Calculated properties

Crystal; Space group; Case; Method; Remark; Result
ordered Ba₀.₅Sr₀.₅PbTe₂; No. 10; -; LDA; -; directionally averaged hole effective mass (harmonic mean) 0.264 mₑ
Sc₂SeO₅; No. 39; -; rVV10; doubtful; directionally averaged hole effective mass (harmonic mean) 2.241 mₑ
Sr2CdZnO2S2; P3m1; -; LAK; -; directionally averaged hole effective mass (harmonic mean) 0.693 mₑ
Ba₂AuO₂Br; No. 166; -; SCAN; doubtful; directionally averaged hole effective mass (harmonic mean) 4.517 mₑ
Cs₅AuAs₂; No. 166; -; GGA-PBEsol; -; "directionally averaged hole effective mass (harmonic mean) 0.626 mₑ; Voigt–Reuss–Hill shear modulus 6.70 GPa; Young's modulus E in the Hill approximation 17.76 GPa; C11 30.07 GPa; C12 14.93 GPa"
SnWS₄; No. 160; -; r2SCAN+rVV10; doubtful: the gap is so narrow that the bands may be inverted; directionally averaged hole effective mass (harmonic mean) 0.675 mₑ
K₂ScTlCl₆; No. 146; R3 configuration, 80% heteroatomic pairs; r²SCAN; -; "directionally averaged hole effective mass (harmonic mean) 1.723 mₑ; total energy with respect to the R3 configuration with 100% unlike-atom pairs -4.330 meV per atom"
Ag2ZnBr2I2; P1; -; GFN1-xTB (tight binding); -; "directionally averaged hole effective mass (harmonic mean) 0.905 mₑ; Voigt–Reuss–Hill shear modulus 6.23 GPa; Young's modulus E in the Hill approximation 16.20 GPa; VRH Poisson's ratio 0.301; v_L (polycrystal) 2.116 km s⁻¹"
MgScAlTe₄; No. 82; -; GGA-PBEsol; -; directionally averaged hole effective mass (harmonic mean) 0.992 mₑ
CdGeO₃; No. 167; -; r2SCAN+D3(BJ); -; directionally averaged hole effective mass (harmonic mean) 1.931 mₑ
ordered Cd₀.₇₅Hg₀.₂₅Te; No. 42; +0.75% [110] uniaxial strain; GGA-PBEsol; doubtful: it relaxed to a cell whose proportions differ from the given one's by over 8%; "directionally averaged hole effective mass (harmonic mean) 0.068 mₑ; strain energy 0.197 meV per atom; applied uniaxial stress (σ > 0 for tension) 0.291 GPa"
In4AlP3Sb2; I-4m2; -; r²SCAN; -; "directionally averaged hole effective mass (harmonic mean) 0.141 mₑ; Voigt–Reuss–Hill shear modulus 31.07 GPa; Young's modulus E in the Hill approximation 79.43 GPa; C11 108.7 GPa; C12 25.23 GPa"